We ran PBE on a CoNiAl₂(100) slab (space group No. 139) (8.1 Å film) and found that its surface energy is 1.72 J/m².
When a Mn₂AlSb(100) slab (space group No. 4) (4.9 Å film) is calculated with PBE, the work function is 4.27 eV.
We ran PBE on a SrCuSb(11-20) slab (space group No. 194) (6.7 Å film) and found that its ionization potential is 3.82 eV.
When a Cd₂MnS₃(010) slab (space group No. 44) (18.1 Å film) is calculated with PBEsol, the largest spin moment on one atom is 4.111 μB.
When a CSi₂(10-10) slab (space group No. 164) (8.3 Å film) is calculated with Tersoff (force field), the surface energy is 1.56 J/m².
We ran optB88-vdW on a neutral Ru vacancy in B2 RuAl (space group Pm-3m) (32-atom cell, Ru-rich) (remark: doubtful: it includes the strain energy of another functional's geometry) and found that its formation energy is 1.30 eV.
When a neutral silver antisite on the antimony site (AgSb) in beta-AgMgSb (24-atom cell, from the pure elements) is calculated with WC (remark: doubtful: it includes the strain energy of another functional's geometry), the formation energy is 0.78 eV.
When bulk Ca2SnO4 (Pbam) is measured, the band gap is 5.05 eV. We ran PBEsol on a calcium orthostannate(100) slab (space group No. 55) (8.6 Å film) and found that its computed smallest direct gap is 1.832 eV.
When the (11-20) surface of Ti2CN (space group R-3m) (9.0 Å film) is calculated with PBEsol, the surface energy is 3.53 J/m².
We ran r²SCAN on a (110) film of MnCo2Si (about 8 Å thick, with Ni for the outermost Co) and found that its density of states within about 0.2 eV of the Fermi level is 0.464 states/eV per atom, its spin polarisation near the Fermi level is -2.68 % and its largest spin moment on one atom is 3.768 μB.
In the lab, SiO2 (amorphous) shows an ionisation energy of 9.4 eV. We ran PBEsol on an α-quartz silicon dioxide(0001) slab (12.7 Å film) and found that its ionization potential is 8.39 eV.
We ran MACE-MPA-0 (machine-learned potential) on IrPt (space group No. 59) and found that its volume is 14.9 Å³ per atom.
When a sheet of TaSnSe₄ (space group No. 10) (1 layer) is calculated with LDA (remark: doubtful: it includes the strain energy of another functional's geometry), the formation energy is -0.46 eV per atom.
We ran LDA on a sheet of TiSn2Se6 (space group C2/m) (1 layer) (remark: doubtful: it includes the strain energy of another functional's geometry) and found that its formation energy is -0.50 eV per atom.
When Mo₃ReS₅Se₃ (space group No. 6) is calculated with PET-MAD-S 1.6 (machine-learned potential) (remark: doubtful: it includes the strain energy of another functional's geometry), the formation energy is -0.74 eV per atom.
We ran PBEsol on a neutral C vacancy (site 1 of 2) in Si2CGe (space group R3m) (32-atom cell) (remark: doubtful: the average over energy may be far from the value at the Fermi level itself, and can even change the other way) and found that its density of states within about 0.4 eV of the Fermi level is 0.201 states/eV per atom.
When Sn3S5Se (space group P3m1) is calculated with LDA, the shear modulus (Hill average) is 25.10 GPa, the Young's modulus (Hill average) is 62.66 GPa, the elastic constant C11 is 135.9 GPa and the elastic constant C12 is 36.79 GPa.
When a sheet of 3R-MoSSe (space group No. 160) (1 layer) is calculated with optB86b-vdW (remark: doubtful), the ionization potential is 6.16 eV.
Experimentally, undoped ZnS (4H, P63mc) has a band gap of 3.85 eV. When a neutral S vacancy (site 2 of 2) in 4H-ZnS (space group P63mc) (32-atom cell) is calculated with HSE06@PBE, the computed widest gap near the Fermi level is 2.364 eV and the computed gap between filled and empty levels is 2.364 eV.
When a neutral Hf vacancy (next to 3 C and 3 N) in Hf2ZrCN2 (space group P3m1) (24-atom cell) is calculated with r²SCAN, the density of states within about 0.4 eV of the Fermi level is 0.153 states/eV per atom.
When calcium-site strontium (SrCa) in CaPtSi₃ (space group No. 107) (1 in 5) is calculated with PET-OMat-S (machine-learned potential), the substitution energy is 0.00 eV.
We ran MACE-MPA-0 (machine-learned potential) on Ta3MoGe4Si4 (space group I4mm) and found that its bulk modulus is 160 GPa.
When a Li₂AgP(0001) slab (space group No. 194) (11.5 Å film) is calculated with r²SCAN (remark: doubtful: so small a gap may close between the k-points), the computed band gap is 0.02 eV.
When AlGaN2 (space group P3m1) is calculated with PBEsol, the lattice constant a is 3.148 Å and the lattice constant c is 10.19 Å.
We ran PBEsol on a neutral Co-on-Ni antisite in Fe3Co2Ni (space group P4/mmm) (24-atom cell) and found that its density of states within about 0.4 eV of the Fermi level is 0.920 states/eV per atom, its spin polarisation near the Fermi level is -64.46 %, its net spin moment of the cell is 50.01 μB and its largest spin moment on one atom is 2.730 μB.
We ran HSE06@PBE on a Cs₂HF(11-20) slab (space group No. 166) (8.6 Å film) and found that its computed smallest direct gap is 3.178 eV.
When a sheet of indium monotelluride (space group No. 194) (3 layers) is calculated with PBE+D3(BJ), the ionization potential is 4.89 eV.
When ordered Sn₀.₂₅Ge₀.₇₅ (space group No. 156) is calculated with PBE, the formation energy is 0.06 eV per atom.
When a sheet of PbSnO2 (space group P4mm) (1 layer) is calculated with HSE06@PBE (remark: doubtful), the ionization potential is 6.35 eV.
When a Mo₃CP₂(10-10) slab (space group No. 155) (4.7 Å film) is calculated with PBEsol, the density of states within about 0.2 eV of the Fermi level is 0.665 states/eV per atom.
We ran PBEsol on Sb substituting for C in α-cristobalite-like CO2 (space group P41212) (12.5% Sb) and found that its net spin moment of the cell is 1 μB and its largest spin moment on one atom is 0.141 μB.
When a rutile germania(001) slab (8.7 Å film) is calculated with HSE06@PBE, the electron affinity is 6.42 eV.